Computed values

DFT-HSE06 run on H at an O vacancy site in amorphous Ga Zn oxide with Ga and Zn in the atomic ratio 1:5, mean over 3 sites with 2 Ga and 1 Zn nearby (remark: a learned potential made the glass; not checked against measurements; leaves out levels buried in the valence band; some of its traps are shallow in r2SCAN, and may ionise in a larger cell) finished: filled Kohn-Sham defect level relative to the conduction band minimum (charge -1) = -1.24 eV
DFT-HSE06 run on an O vacancy holding one H in amorphous In-Ga-Zn oxide (In:Ga:Zn = 10:1:1), mean over 3 sites with 2 In + 1 Ga around the site (remark: a learned potential made the glass; not checked against measurements; leaves out levels buried in the valence band; some of its traps are shallow in r2SCAN, and may ionise in a larger cell) finished: filled Kohn-Sham defect level relative to the conduction band minimum (charge -1) = -0.61 eV
DFT-r2SCAN run on V_O defect in amorphous In-Zn oxide, In/Zn = 1/2, site average (remark: a learned potential made the glass; probably too shallow; leaves out levels buried in the valence band, so may be too shallow; some of its traps are shallow in r2SCAN, and may ionise in a larger cell) finished: filled Kohn-Sham defect level relative to the conduction band minimum (charge 0) = -0.41 eV
DFT-HSE06 run on missing oxygen atom in a low-density amorphous InGaZnO₄ network of 5.53 g/cm³, averaged over 5 sites with 2 In and 1 Ga around the O site (remark: a learned potential made the glass; probably too shallow; leaves out levels buried in the valence band; some of its traps are shallow in r2SCAN, and may ionise in a larger cell) finished: filled Kohn-Sham defect level relative to the conduction band minimum (charge 0) = -1.64 eV
DFT-r2SCAN run on V_OH defect (one H inside an O vacancy) in a-In-Ga-Zn-O with In:Ga:Zn = 1:4:1, site average (remark: a learned potential made the glass; not checked against measurements; leaves out levels buried in the valence band, so may be too shallow; some of its traps are shallow in r2SCAN, and may ionise in a larger cell) finished: filled Kohn-Sham defect level relative to the conduction band minimum (charge -1) = -0.57 eV
DD-PBE0 run on O-vacancy defect in amorphous In₂O₃, site average (remark: a learned potential made the glass; may be too deep; leaves out levels buried in the valence band, so may be too shallow; some of its traps are shallow in r2SCAN, and may ionise in a larger cell) finished: filled Kohn-Sham defect level relative to the conduction band minimum (charge 0) = -1.23 eV
DD-PBE0 run on O vacancy in amorphous In–Ga–Zn–O with a cation ratio In:Ga:Zn of 2:1:3, site average (remark: a learned potential made the glass; may be too deep; leaves out levels buried in the valence band, so may be too shallow; some of its traps are shallow in r2SCAN, and may ionise in a larger cell) finished: filled Kohn-Sham defect level relative to the conduction band minimum (charge 0) = -1.75 eV
DFT-HSE06 run on V_O defect in amorphous In-Zn oxide, In/Zn = 1/3, averaged over 3 O sites, each coordinated by 4 Zn (remark: a learned potential made the glass; probably too shallow; leaves out levels buried in the valence band; some of its traps are shallow in r2SCAN, and may ionise in a larger cell) finished: filled Kohn-Sham defect level relative to the conduction band minimum (charge 0) = -1.00 eV
DFT-HSE06 run on V_OH defect (one H inside an O vacancy) in a-In-Ga-Zn-O with In:Ga:Zn = 4:2:3, mean over 3 sites with 1 In + 1 Ga + 1 Zn around the site (remark: a learned potential made the glass; not checked against measurements; leaves out levels buried in the valence band; some of its traps are shallow in r2SCAN, and may ionise in a larger cell) finished: filled Kohn-Sham defect level relative to the conduction band minimum (charge -1) = -0.80 eV
DD-PBE0 run on O vacancy in amorphous In–Ga–Zn–O with a cation ratio In:Ga:Zn of 3:2:1, site average (remark: a learned potential made the glass; may be too deep; leaves out levels buried in the valence band, so may be too shallow; some of its traps are shallow in r2SCAN, and may ionise in a larger cell) finished: filled Kohn-Sham defect level relative to the conduction band minimum (charge 0) = -1.84 eV
DFT-HSE06 run on V_OH defect (one H inside an O vacancy) in a-In-Ga-Zn-O with In:Ga:Zn = 5:1:6, site average (remark: a learned potential made the glass; not checked against measurements; leaves out levels buried in the valence band, so may be too shallow; some of its traps are shallow in r2SCAN, and may ionise in a larger cell) finished: filled Kohn-Sham defect level relative to the conduction band minimum (charge -1) = -0.55 eV
DFT-r2SCAN run on V_O defect in amorphous Ga-Zn oxide, Ga/Zn = 1/2, site average (remark: a learned potential made the glass; probably too shallow; leaves out levels buried in the valence band, so may be too shallow) finished: filled Kohn-Sham defect level relative to the conduction band minimum (charge 0) = -1.09 eV
HISS run on interstitial hydrogen in amorphous indium gallium oxide (In:Ga = 1:2), site average (remark: a learned potential made the glass; not checked against measurements; leaves out levels buried in the valence band, so may be too shallow; some of its traps are shallow in r2SCAN, and may ionise in a larger cell) finished: filled Kohn-Sham defect level relative to the conduction band minimum (charge -1, as a hydroxyl beside two trapped electrons) = -1.85 eV
DD-PBE0 run on an O vacancy in amorphous In-Ga-Zn oxide (In:Ga:Zn = 3:1:2), mean over sites (remark: a learned potential made the glass; may be too deep; leaves out levels buried in the valence band, so may be too shallow; some of its traps are shallow in r2SCAN, and may ionise in a larger cell) finished: filled Kohn-Sham defect level relative to the conduction band minimum (charge 0) = -1.71 eV
DFT-r2SCAN run on substitutional hydrogen on an oxygen site (H_O) in amorphous Ga₂O₃, site average (remark: a learned potential made the glass; not checked against measurements; leaves out levels buried in the valence band, so may be too shallow) finished: filled Kohn-Sham defect level relative to the conduction band minimum (charge -1) = -1.24 eV
DD-PBE0 run on V_O defect in amorphous In-Ga oxide, In/Ga = 2/1, site average (remark: a learned potential made the glass; may be too deep; leaves out levels buried in the valence band, so may be too shallow; some of its traps are shallow in r2SCAN, and may ionise in a larger cell) finished: filled Kohn-Sham defect level relative to the conduction band minimum (charge 0) = -1.69 eV
HISS run on H at an O vacancy site in amorphous In Zn oxide with In and Zn in the atomic ratio 1:1, site average (remark: a learned potential made the glass; not checked against measurements; leaves out levels buried in the valence band, so may be too shallow; some of its traps are shallow in r2SCAN, and may ionise in a larger cell) finished: filled Kohn-Sham defect level relative to the conduction band minimum (charge -1) = -0.86 eV
DD-PBE0 run on H at an O vacancy site in amorphous In Ga oxide with In and Ga in the atomic ratio 1:5, site average (remark: a learned potential made the glass; not checked against measurements; leaves out levels buried in the valence band, so may be too shallow; some of its traps are shallow in r2SCAN, and may ionise in a larger cell) finished: filled Kohn-Sham defect level relative to the conduction band minimum (charge -1) = -2.46 eV
DFT-HSE06 run on V_O defect in amorphous In-Ga oxide, In/Ga = 1/1, averaged over 10 sites with 1 In and 2 Ga around the O site (remark: a learned potential made the glass; probably too shallow; leaves out levels buried in the valence band; some of its traps are shallow in r2SCAN, and may ionise in a larger cell) finished: filled Kohn-Sham defect level relative to the conduction band minimum (charge 0) = -1.65 eV
HISS run on O vacancy in amorphous In–Ga–Zn–O with a cation ratio In:Ga:Zn of 1:1:4, site average (remark: a learned potential made the glass; leaves out levels buried in the valence band, so may be too shallow; some of its traps are shallow in r2SCAN, and may ionise in a larger cell) finished: filled Kohn-Sham defect level relative to the conduction band minimum (charge 0) = -1.94 eV
DFT-r2SCAN run on H at an interstitial site in amorphous In-Ga-Zn oxide (In:Ga:Zn = 1:1:2 at. ratio), site average (remark: a learned potential made the glass; not checked against measurements; leaves out levels buried in the valence band, so may be too shallow; some of its traps are shallow in r2SCAN, and may ionise in a larger cell) finished: filled Kohn-Sham defect level relative to the conduction band minimum (charge -1, as a hydroxyl beside two trapped electrons) = -0.23 eV
HISS run on an O vacancy in amorphous In-Ga-Zn oxide (In:Ga:Zn = 2:1:2), mean over sites (remark: a learned potential made the glass; leaves out levels buried in the valence band, so may be too shallow; some of its traps are shallow in r2SCAN, and may ionise in a larger cell) finished: filled Kohn-Sham defect level relative to the conduction band minimum (charge 0) = -1.70 eV
DFT-HSE06 run on V_OH defect (one H inside an O vacancy) in a-In-Ga-Zn-O with In:Ga:Zn = 3:1:1, site average (remark: a learned potential made the glass; not checked against measurements; leaves out levels buried in the valence band, so may be too shallow; some of its traps are shallow in r2SCAN, and may ionise in a larger cell) finished: filled Kohn-Sham defect level relative to the conduction band minimum (charge -1) = -0.67 eV
DFT-r2SCAN run on H at an O vacancy site in amorphous In Zn oxide with In and Zn in the atomic ratio 1:5, site average (remark: a learned potential made the glass; not checked against measurements; leaves out levels buried in the valence band, so may be too shallow; some of its traps are shallow in r2SCAN, and may ionise in a larger cell) finished: filled Kohn-Sham defect level relative to the conduction band minimum (charge -1) = 0.14 eV
HSE06 (relaxed in HSE06) run on V_OH defect (one H inside an O vacancy) in a-In-Ga-Zn-O with In:Ga:Zn = 1:3:2, site average (remark: a learned potential made the glass; not checked against measurements; leaves out levels buried in the valence band, so may be too shallow; some of its traps are shallow in r2SCAN, and may ionise in a larger cell) finished: filled Kohn-Sham defect level relative to the conduction band minimum (charge -1) = -1.29 eV
DFT-HSE06 run on V_O defect in amorphous Ga-Zn oxide, Ga/Zn = 2/1, averaged over 4 sites with 2 Ga and 2 Zn around the O site (remark: a learned potential made the glass; probably too shallow; leaves out levels buried in the valence band) finished: filled Kohn-Sham defect level relative to the conduction band minimum (charge 0) = -2.28 eV
HISS run on H at an O vacancy site in amorphous Ga Zn oxide with Ga and Zn in the atomic ratio 5:1, site average (remark: a learned potential made the glass; not checked against measurements; leaves out levels buried in the valence band, so may be too shallow) finished: filled Kohn-Sham defect level relative to the conduction band minimum (charge -1) = -2.62 eV
DD-PBE0 run on O vacancy in amorphous In–Ga–Zn–O with a cation ratio In:Ga:Zn of 2:1:1, site average (remark: a learned potential made the glass; may be too deep; leaves out levels buried in the valence band, so may be too shallow; some of its traps are shallow in r2SCAN, and may ionise in a larger cell) finished: filled Kohn-Sham defect level relative to the conduction band minimum (charge 0) = -2.03 eV